Calculated properties

According to r²SCAN, Ag1 Cu4 Sc5 (P4/mmm) has a real part of the dielectric function at 633 nm of -3.1 and an imaginary dielectric function ε2(633 nm) of 6.9.

At the r²SCAN level, Ag5 Pd1 Se5 (C2/m) shows a real part of the dielectric function at 633 nm of -0.43 and an imaginary dielectric function ε2(633 nm) of 9.5.